Within HSE03, the (101) surface of vanadium dioxide(R) (9.5 Å film) (remark: doubtful: it includes the strain energy of another functional's geometry) is found to have a surface energy of 0.86 J/m2.

BaZnInGa₂ (100) (space group Imm2) (11.3 Å film) was studied in r2SCAN+SOC, where its surface energy equals 0.74 J/m2.